Relaxed structures from a DFT study of interstitial C near the interface of nitrided SiO2 on the polar faces of 4H-SiC

They can include metastable forms and reference structures, such as a clean host or a free molecule. Learned potentials proposed many of the starting structures, and made any amorphous part.

A periodic cell (C167H6N26O124Si244, charge +1, net moment 1 μB), relaxed in HSE06:
567
Lattice="10.6704 11.089 0 -11.524 11.089 0 -0.4669 -0.38 26.8402" pbc="T T T"
C -3.527 11.796 0.554
C 7.566 11.793 0.559
C -4.748 6.514 0.744
C 3.295 7.298 0.702
C 0.21 7.949 0.689
C -9.485 13.161 0.716
C 1.609 13.153 0.729
C 2.868 18.382 0.689
C -0.217 19.039 0.685
C -0.961 2.942 0.813
C -1.388 14.034 0.817
C -5.18 17.613 0.763
C 1.222 5.067 0.878
N -2.716 8.79 0.904
N 8.376 8.791 0.904
N -5.682 9.572 0.873
N 5.412 9.571 0.894
N -8.639 10.257 0.948
N -0.547 10.974 0.918
N 10.549 10.975 0.91
N -6.506 12.483 0.927
N 4.585 12.468 0.949
C 0.793 16.152 0.882
N -1.842 5.825 1.026
N 2.456 10.254 0.964
N -4.418 14.708 0.991
N 6.675 14.697 0.992
N -7.321 15.385 0.992
N 3.773 15.374 0.994
N -2.268 16.92 1.032
Si -6.055 7.853 1.265
Si 5.032 7.86 1.301
Si 1.997 8.555 1.343
Si -1.044 9.291 1.308
Si -3.985 10.013 1.262
Si 7.108 10.013 1.272
Si -1.787 12.228 1.321
Si 9.306 12.227 1.319
Si 1.573 19.646 1.327
Si -1.477 20.382 1.296
Si 0.772 3.34 1.431
Si -2.315 4.138 1.445
Si 2.952 5.526 1.438
Si -3.043 7.078 1.411
Si -6.945 10.775 1.351
Si 4.144 10.762 1.383
Si -9.94 11.426 1.352
Si 1.156 11.417 1.375
Si -4.831 13.003 1.357
Si 6.261 12.993 1.367
Si -7.755 13.69 1.368
Si 3.338 13.679 1.379
Si 0.344 14.424 1.44
Si -2.739 15.232 1.449
Si 5.423 15.868 1.446
Si 2.527 16.608 1.432
Si -3.472 18.172 1.418
Si -0.154 6.254 1.478
Si -5.673 15.876 1.451
Si -0.581 17.344 1.478
C -6.084 7.766 3.174
C 4.999 7.778 3.214
C 1.996 8.501 3.24
C -0.967 9.242 3.22
C -3.962 10.033 3.191
C 7.135 10.033 3.203
C -6.94 10.757 3.23
C -9.94 11.488 3.24
C -1.835 12.227 3.225
C 9.26 12.226 3.224
C -4.804 12.957 3.248
C 1.578 19.597 3.232
C -1.399 20.332 3.207
C 0.751 3.344 3.298
C -2.262 4.09 3.311
C 2.888 5.572 3.306
C -0.115 6.294 3.328
C -3.112 7.058 3.286
C 4.146 10.735 3.267
C 1.155 11.471 3.263
C 6.288 12.946 3.257
C -7.803 13.691 3.264
C 3.291 13.681 3.274
C 0.324 14.426 3.307
C -2.683 15.185 3.316
C -5.66 15.926 3.316
C 5.435 15.917 3.312
C 2.463 16.654 3.303
C -0.538 17.384 3.333
C -3.538 18.153 3.295
Si -7.339 9.023 3.794
Si 0.286 20.855 3.83
Si 0.3 1.62 3.881
Si 2.458 3.838 3.916
Si -0.547 4.569 3.926
Si -3.536 5.331 3.927
Si 4.588 6.069 3.915
Si 1.594 6.792 3.915
Si -1.404 7.543 3.91
Si -4.389 8.3 3.857
Si 6.703 8.303 3.872
Si 3.712 9.008 3.874
Si 0.725 9.741 3.881
Si -2.254 10.49 3.851
Si 8.843 10.491 3.855
Si -5.233 11.242 3.871
Si 5.853 11.231 3.89
Si -8.23 11.97 3.88
Si 2.863 11.958 3.901
Si -0.123 12.696 3.894
Si -3.108 13.449 3.895
Si 7.983 13.445 3.898
Si -6.09 14.188 3.902
Si 5.004 14.178 3.906
Si 2.032 14.916 3.92
Si -0.968 15.656 3.935
Si -3.96 16.425 3.933
Si 4.165 17.154 3.901
Si 1.174 17.873 3.9
Si -1.828 18.634 3.913
C -7.299 9.036 5.674
C 0.289 20.869 5.724
C 0.294 1.63 5.771
C 2.448 3.843 5.799
C -0.552 4.58 5.804
C -3.539 5.325 5.808
C 4.584 6.067 5.801
C 1.588 6.795 5.804
C -1.41 7.542 5.795
C -4.398 8.282 5.771
C 6.7 8.285 5.781
C 3.712 9.003 5.78
C 0.726 9.736 5.778
C -2.261 10.482 5.757
C 8.849 10.478 5.769
C -5.231 11.245 5.773
C 5.853 11.225 5.791
C -8.23 11.974 5.781
C 2.864 11.957 5.793
C -0.125 12.697 5.786
C -3.102 13.449 5.787
C 7.986 13.441 5.791
C -6.086 14.191 5.791
C 5.007 14.18 5.796
C 2.023 14.92 5.803
C -0.961 15.672 5.817
C -3.959 16.42 5.813
C 4.159 17.15 5.792
C 1.185 17.904 5.814
C -1.826 18.633 5.805
Si -9.015 8.591 6.14
Si 0.733 3.356 6.404
Si -2.263 4.086 6.406
Si 2.878 5.571 6.417
Si -0.129 6.312 6.41
Si -3.115 7.05 6.415
Si -6.095 7.778 6.399
Si 4.997 7.786 6.422
Si 2.008 8.515 6.425
Si -0.981 9.26 6.411
Si -3.968 10 6.402
Si 7.134 9.999 6.411
Si 4.144 10.724 6.416
Si -6.932 10.756 6.381
Si -9.948 11.501 6.378
Si 1.155 11.456 6.401
Si -1.833 12.199 6.394
Si 9.265 12.203 6.396
Si 6.282 12.946 6.421
Si -4.806 12.962 6.411
Si -7.792 13.705 6.407
Si 3.304 13.678 6.413
Si 0.312 14.421 6.415
Si -2.684 15.179 6.409
Si -5.668 15.92 6.424
Si 5.43 15.906 6.422
Si 2.466 16.639 6.415
Si -0.547 17.41 6.424
Si -3.541 18.143 6.426
Si -1.39 20.344 6.418
C -8.965 9.01 7.927
C -1.411 1.105 8.277
C 0.72 3.382 8.287
C -2.273 4.09 8.279
C -5.249 4.807 8.313
C 2.875 5.572 8.295
C -0.142 6.324 8.286
C -3.123 7.044 8.309
C -6.138 7.76 8.307
C 4.993 7.775 8.314
C 2.001 8.511 8.322
C -0.988 9.261 8.305
C -3.991 9.986 8.299
C 7.129 9.995 8.306
C 4.142 10.71 8.312
C -6.928 10.773 8.291
C 1.153 11.443 8.281
C -9.988 11.572 8.264
C -1.843 12.183 8.274
C 6.279 12.945 8.311
C -4.809 12.961 8.301
C 3.312 13.643 8.291
C -7.791 13.713 8.287
C 0.303 14.405 8.298
C -2.705 15.162 8.281
C -5.674 15.915 8.313
C 2.471 16.525 8.294
C -0.591 17.352 8.308
C -3.54 18.134 8.323
C -1.38 20.341 8.333
C 1.455 19.094 8.727
Si 2.016 2.16 8.884
Si -1.009 2.846 8.866
Si -3.962 3.584 8.938
Si 4.144 4.344 8.948
Si 1.155 5.123 8.889
Si -1.832 5.806 8.932
Si -4.818 6.533 8.943
Si 6.269 6.548 8.949
Si -2.694 8.771 8.937
Si -0.549 10.978 8.934
Si -3.546 11.712 8.932
Si 7.558 11.718 8.939
Si 4.576 12.426 8.942
Si -6.507 12.495 8.934
Si 1.606 13.147 8.892
Si -1.44 13.911 8.87
Si -4.397 14.682 8.938
Si 0.731 16.146 8.908
Si -2.289 16.858 8.946
Si -0.123 -0.089 8.954
Si 3.285 7.284 8.958
Si 0.284 8.028 8.951
Si 8.4 8.777 8.952
Si -5.698 9.489 8.952
Si 5.42 9.487 8.951
Si 2.428 10.229 8.956
Si -8.655 10.508 8.952
Si 3.739 15.333 8.954
Si 2.97 18.121 9.056
Si -0.332 19.004 9.134
C -1.017 2.835 10.713
C 1.16 5.114 10.749
C -9.485 13.164 10.743
C -1.448 13.916 10.717
C -3.962 3.592 10.831
C -1.83 5.799 10.832
C -4.827 6.537 10.839
C -2.693 8.776 10.829
C 8.399 8.779 10.845
C -5.7 9.473 10.847
C 5.407 9.479 10.849
C -8.695 10.23 10.829
C -0.543 10.987 10.838
C -3.547 11.716 10.827
C 7.557 11.72 10.834
C 4.563 12.442 10.835
C -6.541 12.454 10.826
C 1.613 13.148 10.751
C -4.396 14.679 10.83
C 0.73 16.193 10.77
C -2.269 16.872 10.848
C -5.255 17.631 10.843
C -7.8 7.223 10.92
C 3.275 7.27 10.862
C 0.272 8.018 10.858
C 2.417 10.225 10.865
C -11.643 10.988 10.855
C -7.382 15.42 10.855
C 3.719 15.393 10.863
C -0.226 19.079 10.981
Si 0.723 3.343 11.144
Si 0.296 14.409 11.154
Si -1.399 1.148 11.445
Si -2.236 4.063 11.439
Si -3.109 7.044 11.436
Si -1.824 12.224 11.436
Si -4.833 12.957 11.44
Si 6.267 12.958 11.444
Si -2.672 15.136 11.448
Si -3.545 18.131 11.447
Si -5.235 4.811 11.485
Si 2.839 5.543 11.492
Si -0.127 6.278 11.49
Si -6.099 7.742 11.524
Si 4.979 7.748 11.497
Si -9.134 8.477 11.472
Si 1.977 8.492 11.486
Si -0.988 9.278 11.475
Si -3.987 9.995 11.452
Si 7.104 10.001 11.463
Si -6.966 10.723 11.456
Si 4.132 10.718 11.465
Si -9.95 11.494 11.51
Si 1.155 11.475 11.505
Si -7.826 13.695 11.461
Si 3.273 13.669 11.471
Si -5.665 15.909 11.482
Si 2.411 16.586 11.531
Si -1.448 20.382 11.533
Si -0.578 17.324 11.552
C 0.726 3.329 12.866
C 0.296 14.41 12.878
C -1.38 1.173 13.341
C -3.106 7.057 13.298
C -4 10.005 13.335
C 7.098 10.01 13.347
C -6.975 10.709 13.341
C -1.808 12.252 13.332
C -4.852 12.968 13.305
C 6.248 12.972 13.31
C -3.532 18.145 13.307
C -2.2 4.049 13.353
C -5.199 4.827 13.396
C 2.817 5.5 13.426
C -0.135 6.25 13.44
C -6.131 7.718 13.432
C 4.961 7.717 13.415
C -9.139 8.482 13.361
C 1.959 8.48 13.368
C -0.995 9.308 13.381
C 4.128 10.706 13.353
C -7.844 13.702 13.365
C 3.252 13.691 13.375
C -2.631 15.128 13.362
C -5.624 15.918 13.394
C -1.433 20.411 13.421
C -9.94 11.506 13.488
C 1.155 11.497 13.488
C 2.389 16.572 13.453
C -0.57 17.318 13.482
Si 0.348 1.843 13.892
Si -2.702 2.361 13.927
Si 2.203 3.736 13.881
Si -0.381 4.383 13.895
Si -3.437 5.331 13.923
Si -7.425 8.98 13.927
Si 3.674 8.977 13.927
Si -2.306 10.548 13.941
Si -5.281 11.247 13.94
Si 5.816 11.251 13.95
Si -0.08 12.913 13.892
Si -3.129 13.436 13.925
Si 1.772 14.805 13.901
Si -0.812 15.449 13.922
Si -3.865 16.415 13.929
Si -1.426 7.58 13.956
Si -4.399 8.263 13.977
Si 6.689 8.263 13.974
Si 8.784 10.563 13.966
Si -8.198 11.98 13.999
Si 2.897 11.968 14.007
Si -6.11 14.215 13.99
Si 4.984 14.212 13.995
Si -1.86 18.67 13.976
Si -6.549 5.954 14.069
Si 4.545 5.958 14.056
Si 1.559 6.731 14.083
Si -10.388 9.743 14.073
Si 0.709 9.736 14.064
Si 1.132 17.814 14.096
C 0.729 3.299 15.179
C 0.294 14.359 15.193
O -3.14 5.456 15.532
H -4.375 8.265 15.456
H 6.702 8.258 15.453
O -7.626 8.947 15.546
O 3.476 8.937 15.547
O -3.561 16.54 15.538
O -2.725 2.202 15.563
O -2.564 10.731 15.572
O 8.528 10.754 15.592
O -7.892 12.06 15.619
O 3.198 12.055 15.629
O -3.147 13.269 15.561
O 4.544 5.67 15.693
N -1.597 7.778 15.665
N -5.238 11.497 15.679
N 5.857 11.508 15.689
N -6.157 14.192 15.748
O 4.124 16.765 15.705
N -2.028 18.867 15.683
N 0.729 9.424 15.806
N 4.931 14.194 15.753
N 0.303 20.515 15.813
N 1.626 6.795 15.858
N 1.205 17.89 15.868
Si -3.617 11.834 16.187
Si 7.473 11.86 16.198
H 0.714 3.269 16.266
Si -8.973 8.444 16.295
Si 2.121 8.437 16.285
Si -6.477 12.555 16.287
Si 4.611 12.557 16.294
H 0.278 14.322 16.28
Si -2.108 6.322 16.43
Si -2.534 17.406 16.44
O -0.738 5.446 16.691
Si -0.623 8.777 16.693
Si -6.514 15.583 16.735
Si 4.585 15.583 16.743
O -1.159 16.535 16.697
Si -1.05 19.867 16.703
Si 0.607 6.259 17.177
Si 0.184 17.35 17.184
O -4.968 5.171 17.712
O -2.875 6.769 17.747
O 0.024 7.684 17.715
O -5.402 16.266 17.708
O -0.396 18.776 17.722
O -8.517 8.449 17.819
O 2.574 8.44 17.811
O -1.314 9.702 17.822
O -3.626 11.946 17.764
O 7.465 11.978 17.774
O -7.6 15.017 17.838
O 3.496 15.023 17.847
O -3.299 17.848 17.759
O -1.744 20.789 17.829
O -6.63 12.603 17.9
O 4.461 12.607 17.907
Si -4.216 6.344 18.527
Si -4.648 17.432 18.531
O 1.155 5.661 18.602
O 0.73 16.75 18.608
O -5.134 7.667 18.701
O 5.965 7.671 18.701
O 0.285 0.66 18.827
O -0.152 11.753 18.832
Si -7.528 13.673 18.754
Si 3.563 13.677 18.761
O -9.01 13.078 18.964
O 2.08 13.084 18.965
Si -1.083 10.477 19.217
Si 10.014 10.483 19.219
Si 2.46 8.862 19.349
O -5.075 10.331 19.316
O 6.029 10.336 19.313
Si -3.907 11.459 19.268
Si 7.188 11.473 19.273
Si -8.634 8.86 19.361
O -9.025 10.426 19.395
O 2.065 10.428 19.376
Si -9.803 11.835 19.576
Si 1.289 11.836 19.571
Si -5.565 8.831 19.742
Si 5.532 8.838 19.738
O -2.529 10.825 19.77
O 8.572 10.846 19.77
O -3.649 5.802 19.93
O -4.084 16.89 19.936
Si 0.683 6.379 20.022
O -7.154 8.766 19.984
O 3.941 8.778 19.972
Si 0.254 17.466 20.027
O -0.951 6.203 20.118
O 1.425 7.841 20.078
O -4.108 12.805 20.133
O 6.98 12.812 20.145
O -1.381 17.294 20.121
O 0.997 18.928 20.084
O -6.9 13.873 20.218
O 4.191 13.874 20.226
O -0.377 9.828 20.563
O -0.808 20.921 20.566
Si -2.286 5.506 20.75
Si -2.716 16.592 20.749
O -2.595 14.965 20.845
O -2.172 3.879 20.859
O -4.884 8.458 21.149
O 6.205 8.464 21.148
O -10.114 11.972 21.172
O 0.99 11.966 21.17
Si -3.183 2.702 21.34
Si -3.604 13.786 21.328
O 1.194 5.673 21.393
O 0.766 16.755 21.394
Si -6.392 13.7 21.738
Si 4.701 13.697 21.744
Si -10.891 10.695 21.832
Si 0.21 10.69 21.83
O -4.973 14.468 21.884
O 6.117 14.47 21.895
O -2.521 6.116 22.218
O -3.482 10.417 22.159
O 7.617 10.413 22.158
O -6.081 12.165 22.171
O 5.017 12.162 22.174
O -2.948 17.19 22.222
O -2.458 1.833 22.502
Si -4.479 9.206 22.504
Si 6.616 9.206 22.504
O -2.88 12.922 22.493
O -7.525 14.216 22.749
O -0.57 0.063 22.781
O -9.835 9.933 22.798
O 1.262 9.929 22.801
O -0.995 11.15 22.775
O 3.564 14.205 22.756
Si 1.298 5.784 22.996
Si -2.551 11.42 23
Si 8.543 11.418 23.003
Si 0.874 16.868 22.996
O -5.759 9.817 23.269
O 5.342 9.818 23.276
O 7.352 8.148 23.428
O -3.744 8.154 23.436
O 1.928 18.002 23.45
O 1.846 4.373 23.525
Si -3.358 6.603 23.486
O 2.343 6.921 23.458
Si -6.23 11.328 23.547
O 1.415 15.456 23.531
Si -3.785 17.686 23.488
Si 4.865 11.328 23.551
O -4.695 5.71 23.671
O -0.087 6.114 23.75
O -5.119 16.791 23.686
O -0.508 17.207 23.751
O -7.788 11.303 23.885
O 3.306 11.304 23.885
Si 3.195 3.67 24.027
Si 2.764 14.752 24.033
Si -9.058 10.364 24.158
Si 2.037 10.364 24.161
O -2.9 11.107 24.567
O 8.189 11.103 24.569
O -6.508 7.317 24.708
O 4.587 7.322 24.688
O 4.201 4.688 24.778
Si -5.797 5.863 24.829
Si 5.296 5.87 24.835
O -2.452 6.532 24.803
Si -8.105 7.524 24.791
Si 2.992 7.529 24.795
O -5.375 11.961 24.791
O 5.716 11.963 24.797
O 3.774 15.775 24.774
O -2.876 17.625 24.803
O -8.54 9.053 24.924
O 2.558 9.058 24.931
Si -0.967 6.051 25.104
O -10.003 11.234 25.131
O 1.091 11.233 25.134
O -8.87 13.637 25.061
O 2.225 13.636 25.075
Si -1.392 17.14 25.102
O -0.044 2.172 25.223
O -0.469 13.261 25.231
O -2.815 2.364 25.366
O -3.24 13.456 25.365
O -1.113 4.474 25.488
Si -3.912 11.958 25.516
Si 7.179 11.956 25.52
O -1.539 15.565 25.488
Si 1.436 1.667 25.677
Si 1.008 12.751 25.689
Si -1.355 2.915 25.834
Si -1.781 14.005 25.838
O 2.548 6.722 26.14
O -0.294 7.142 26.138
O 2.105 17.804 26.131
O -0.721 18.231 26.137
O -4.972 5.854 26.212
O -5.414 16.97 26.225
H 0.796 4.696 26.629
H 0.362 15.776 26.633
